Simulation summary

LiNdRuSi (P4/nmm, tetragonal) by r²SCAN → volumetric mass density 5.01 g/cm³
Mo3ReSi8 (P4/mmm, tetragonal) by r²SCAN → volumetric mass density 7.30 g/cm³, E_hull (compound itself excluded from the hull) 29 meV per atom, cohesion energy 5.57 eV/atom, DOS at EF 0.22 per eV per atom
CaNaSb (Pnma, orthorhombic) by r2SCAN+rVV10 → volumetric mass density 3.57 g/cm³, E_hull (compound itself excluded from the hull) -33 meV per atom, cohesion energy 3.01 eV/atom
alpha-germanium monosulfide by r2SCAN+rVV10 → volumetric mass density 4.17 g/cm³, E_hull (compound itself excluded from the hull) 39 meV per atom, cohesion energy 3.83 eV/atom [lab value: density 4.24 g/cm³ (orthorhombic), cohesive energy 715 kJ/mol (heats of formation)]